Computed values

formula & case & theory & N(E) within ~0.2 eV of EF [states/eV per atom] & energy difference ΔE with respect to the unstrained lattice [meV/atom] & average of the two in-plane principal stresses (tension taken as positive) [GPa] \\
\hline
anti-CdI2-type dititanium oxide & under biaxial strain of +1% in the (0001) plane & PBEsol & 0.364 & 2.529 & 3.477 \\